Calculated properties

Formula & Symmetry & Theory & Remark & Calculated electronic band gap [eV] \\
\hline
Cs3 Ho2 Nd1 Se6 & C2/m, #12 & r2SCAN+rVV10 & 4f levels left out & 2.08 \\